Formula	System	Functional	Remark	Result
CH3* → CH2* + H* on Mo(110)	-	harmonic transition-state theory on RPBE//rev-vdW-DF2	-	lg(k_fwd/s⁻¹) at 200 °C 7.2; lg(k_fwd/s⁻¹) at 300 °C 8.2; lg(k_fwd/s⁻¹) at 400 °C 9.0; common logarithm of the rate constant of the back reaction in s⁻¹ per site, at 300 °C and unit coverages 4.7
the reaction Ru(tmm)(CO)3* + O* → Ru(CO)3* + CH2C(CH2)CH2O* on Ru(0001)	tmm: trimethylenemethane	harmonic transition-state theory on optB88-vdW//rev-vdW-DF2	the same calculation in rev-vdW-DF2 missed its lab check on barriers; DFT didn't follow the whole path	log10 k_fwd (s⁻¹ per site, unit coverages) at 200 °C -6.2; log10 k_fwd (s⁻¹ per site, unit coverages) at 300 °C -2.8; log10 k_fwd (s⁻¹ per site, unit coverages) at 400 °C -0.4; common logarithm of the rate constant of the back reaction in s⁻¹ per site, at 300 °C and unit coverages -0.9
the reaction cyclo[CCH2CH2CHCHCH2CH2CH]* → cyclo[CCH2CH2CHCCH2CH2CH]* + H* on Ir(111)	-	harmonic transition-state theory on RPBE//rev-vdW-DF2	-	lg(k_fwd/s⁻¹) at 200 °C 10.9; lg(k_fwd/s⁻¹) at 300 °C 11.2; lg(k_fwd/s⁻¹) at 400 °C 11.5; common logarithm of the rate constant of the back reaction in s⁻¹ per site, at 300 °C and unit coverages 7.4
CHCH2CHC* → CCH2CHC* + H* on Rh(211)	-	harmonic transition-state theory on r2SCAN+rVV10//rev-vdW-DF2	the same calculation in rev-vdW-DF2 missed its lab check on barriers; the slab's lower magnetic state isn't used	lg(k_fwd/s⁻¹) at 200 °C 9.5; lg(k_fwd/s⁻¹) at 300 °C 10.2; lg(k_fwd/s⁻¹) at 400 °C 10.7; common logarithm of the rate constant of the back reaction in s⁻¹ per site, at 300 °C and unit coverages 4.0
the reaction N(CH3)2* + O* → CH3NCH2* + OH* on Cu(111)	-	harmonic transition-state theory on optB88-vdW//rev-vdW-DF2	the same calculation in rev-vdW-DF2 missed its lab check on barriers	log10 k_fwd (s⁻¹ per site, unit coverages) at 200 °C 6.2; log10 k_fwd (s⁻¹ per site, unit coverages) at 300 °C 7.5; log10 k_fwd (s⁻¹ per site, unit coverages) at 400 °C 8.4; common logarithm of the rate constant of the back reaction in s⁻¹ per site, at 300 °C and unit coverages 2.7
elementary step cyclo[CH(SiH2)CHCHCHCH]* → cyclo[CH(SiH)CHCHCHCH]* + H* over Si-terminated MoSi2(112) (tetragonal phase)	-	harmonic transition-state theory on optB88-vdW//rev-vdW-DF2	the same calculation in rev-vdW-DF2 missed its lab check on barriers; the surface itself rearranges; the saddle has no imaginary mode on a rigid slab	lg(k_fwd/s⁻¹) at 200 °C 7.7; lg(k_fwd/s⁻¹) at 300 °C 8.7; lg(k_fwd/s⁻¹) at 400 °C 9.5; common logarithm of the rate constant of the back reaction in s⁻¹ per site, at 300 °C and unit coverages 7.5
the reaction CNH* → NH* + C* on Sc/Si-terminated ScSi(010) (axes c < a < b)	-	harmonic transition-state theory on RPBE//rev-vdW-DF2	the program warned about an electronic state	lg(k_fwd/s⁻¹) at 200 °C 1.3; lg(k_fwd/s⁻¹) at 300 °C 3.4; lg(k_fwd/s⁻¹) at 400 °C 4.9; common logarithm of the rate constant of the back reaction in s⁻¹ per site, at 300 °C and unit coverages 8.5
elementary step AlBrI2* → AlBrI* + I* on the Al-terminated (110) surface of γ-TiAl	-	harmonic transition-state theory on optB88-vdW//rev-vdW-DF2	the same calculation in rev-vdW-DF2 missed its lab check on barriers; the saddle is mainly another motion than the bond's breaking	lg(k_fwd/s⁻¹) at 200 °C 11.9; lg(k_fwd/s⁻¹) at 300 °C 12.0; lg(k_fwd/s⁻¹) at 400 °C 12.0; common logarithm of the rate constant of the back reaction in s⁻¹ per site, at 300 °C and unit coverages 11.4; log10 of the reactive sticking coefficient at 300 °C 0.0
the reaction cyclo[C(CH2CH3)(SiH)CHCHCHCH]* → (EtCp)* + SiH* on Ni/Si-terminated NiSi(111)	-	harmonic transition-state theory on RPBE//rev-vdW-DF2	the surface itself rearranges	lg(k_fwd/s⁻¹) at 200 °C 7.1; lg(k_fwd/s⁻¹) at 300 °C 8.2; lg(k_fwd/s⁻¹) at 400 °C 9.0
CO* dissociation to C* and O* on the Al/Co termination of CoAl(110)	-	harmonic transition-state theory on RPBE//rev-vdW-DF2	-	lg(k_fwd/s⁻¹) at 200 °C -12.3; lg(k_fwd/s⁻¹) at 300 °C -8.1; lg(k_fwd/s⁻¹) at 400 °C -5.1; common logarithm of the rate constant of the back reaction in s⁻¹ per site, at 300 °C and unit coverages 0.4; log10 of the reactive sticking coefficient at 300 °C -7.8
Si2H6* dissociation to SiH3SiH2* and H* on N(CH3)2-precovered (3.7 nm⁻²), Si-terminated C54-TiSi2(111)	1.36 nm² cell	harmonic transition-state theory on r2SCAN+rVV10//rev-vdW-DF2	the same calculation in rev-vdW-DF2 missed its lab check on clean surfaces' barriers; an adsorbed state may be short-lived; it may split as it lands; the layer rearranges into a higher form than its reference, and a lower one may exist; the barrier may be far too high, as the top wasn't joined to the reactant; no saddle, as the path falls straight to the products	lg(k_fwd/s⁻¹) at 200 °C 2.2; lg(k_fwd/s⁻¹) at 300 °C 3.5; lg(k_fwd/s⁻¹) at 400 °C 4.5
reaction (EtCp)* → cyclo[C(CHCH3)CHCHCHCH]* + H* on Ru/Si-terminated CsCl-type RuSi(110)	-	harmonic transition-state theory on r2SCAN+rVV10//rev-vdW-DF2	the same calculation in rev-vdW-DF2 missed its lab check on barriers	lg(k_fwd/s⁻¹) at 200 °C 8.3; lg(k_fwd/s⁻¹) at 300 °C 9.2; lg(k_fwd/s⁻¹) at 400 °C 9.9; common logarithm of the rate constant of the back reaction in s⁻¹ per site, at 300 °C and unit coverages 10.0
dissociation of Al(N(CH3)2)3F* into Al(N(CH3)2)2F* and N(CH3)2* on Al/Ir-terminated IrAl(110)	-	harmonic transition-state theory on optB88-vdW//rev-vdW-DF2	the same calculation in rev-vdW-DF2 missed its lab check on barriers	lg(k_fwd/s⁻¹) at 200 °C 9.7; lg(k_fwd/s⁻¹) at 300 °C 10.3; lg(k_fwd/s⁻¹) at 400 °C 10.7; common logarithm of the rate constant of the back reaction in s⁻¹ per site, at 300 °C and unit coverages 4.8
the reaction Al(acac)I2* → Al(acac)I* + I* on Al/Sc-terminated Al3Sc(111)	acac: acetylacetonate	harmonic transition-state theory on optB88-vdW//rev-vdW-DF2	the same calculation in rev-vdW-DF2 missed its lab check on barriers	lg(k_fwd/s⁻¹) at 200 °C 10.9; lg(k_fwd/s⁻¹) at 300 °C 11.2; lg(k_fwd/s⁻¹) at 400 °C 11.4; common logarithm of the rate constant of the back reaction in s⁻¹ per site, at 300 °C and unit coverages 10.8; log10 of the reactive sticking coefficient at 300 °C 0.0
the reaction CH3CH2C* → CH3CHC* + H* on Al-terminated RuAl(100)	-	harmonic transition-state theory on RPBE//rev-vdW-DF2	-	lg(k_fwd/s⁻¹) at 200 °C 7.0; lg(k_fwd/s⁻¹) at 300 °C 8.1; lg(k_fwd/s⁻¹) at 400 °C 8.8; common logarithm of the rate constant of the back reaction in s⁻¹ per site, at 300 °C and unit coverages 7.6
reaction Al(Me-amd)Cl* → Al(Me-amd)* + Cl* on Al-terminated θ-CuAl2(001)	Me-amd: N,N'-dimethylacetamidinate	harmonic transition-state theory on rev-vdW-DF2	this method missed its lab check on barriers	lg(k_fwd/s⁻¹) at 200 °C 5.2; lg(k_fwd/s⁻¹) at 300 °C 6.6; lg(k_fwd/s⁻¹) at 400 °C 7.5; common logarithm of the rate constant of the back reaction in s⁻¹ per site, at 300 °C and unit coverages 9.5